Q: What does optPBE-vdW give for BLa2Pd6 (#166)?
A: The density of states within about 0.2 eV of the Fermi level is 0.306 states/eV per atom.

Q: What does GGA-PBEsol give for Al2AsInSb2 (#44)?
A: The lowest optical phonon at the zone centre (negative if imaginary) is 55.81 cm⁻¹.

Q: What does AM05 give for a neutral Y vacancy in As2CaNi2Y (#194) (36-atom cell, from the pure elements) (remark: doubtful: it includes the strain energy of another functional's geometry)?
A: The formation energy is 5.2 eV.

Task: estimate the GGA-PBEsol result for Hf4MnRu7Ta4 (#215).
Answer: formation energy -0.5 eV per atom

Task: estimate the rSCAN result for the (100) facet of dittmarite-type H2KMnO5P (11.3 Å film) (remark: not the ground state).
Answer: ionization potential 4.6 eV

Task: estimate the MACE-MPA-0 (machine-learned potential) result for HfTaSi (P4/mbm).
Answer: volume 17 Å³ per atom

Task: estimate the HSE12s+SOC result for a nanosheet of Cl2O2Os (remark: doubtful: the cells may be in different spin or electronic states, so their differences needn't come from the stated change).
Answer: density of states within about 0.4 eV of the Fermi level 0.323 states/eV per atom

Task: estimate the MS1 result for Al12CdIn11N24 (#38).
Answer: largest spin moment on one atom 0.231 μB

Q: What does GGA-PBEsol give for In3Ir4Sn3 (#10)?
A: The formation energy is -0.2 eV per atom.

Q: What does optB88-vdW give for Au3In4Sb2 (#71) (remark: doubtful: it includes the strain energy of another functional's geometry)?
A: The formation energy is 0.0 eV per atom.

Q: What does r2SCAN+D3(BJ) give for the (100) surface of LaIrAl3 (I4mm) (8.6 Å film)?
A: The surface energy is 1.6 J/m².

Task: estimate the HISS result for the (010) facet of AsGa2In3Sb4 (#8) (8.9 Å film).
Answer: computed smallest direct gap 1.439 eV